formula & space group & theory & result \\
\hline
La6Ir4Pd & I-42m & r2SCAN & interband ε2 (0.5 eV) 56; interband ε2 (0.75 eV) 39; interband ε2 (1 eV) 24; interband ε2 (1.25 eV) 21; interband ε2 (1.5 eV) 19; interband ε2 (2 eV) 22 \\
AgZn3Ga12 & C2/m & r2SCAN & absorption of a small sphere in water (400 to 700 nm) 4.2 μm²/μm³; absorption of a small sphere in water (700 to 1350 nm) 0.95 μm²/μm³ \\
potassium yttrium zinc chloride (KYZnCl$_6$) & P-31c, trigonal & r²SCAN+rVV10 & formation energy -2.18 eV per atom \\
La$_3$PdAu$_2$ intermetallic & Cmmm, orthorhombic & r2SCAN & electrons per atom (filled shells, La 5d) 2.2; band centre from the Fermi level (filled shells, La 5d) -2.31 eV; electrons per atom (filled shells, La 4f) 0.2; band centre from the Fermi level (filled shells, La 4f) -2.07 eV; electrons per atom (filled shells, Pd 4d) 9.2; band centre from the Fermi level (filled shells, Pd 4d) -3.17 eV \\
Na2LiIBr6 & P1 & r²SCAN+rVV10 & mean electron effective mass 3.20 electron masses \\
SrBiSb & Cmcm & r²SCAN+rVV10 & interband ε2 (0.5 eV) 42; interband ε2 (0.75 eV) 31; interband ε2 (1 eV) 26; interband ε2 (1.25 eV) 19; interband ε2 (1.5 eV) 15; interband ε2 (2 eV) 11 \\
CsKCaH4 & I4mm & r2SCAN & mean electron effective mass 0.85 electron masses \\
Ca$_2$AgIn$_5$ intermetallic & Cmcm, orthorhombic & r2SCAN & formation energy -0.37 eV per atom \\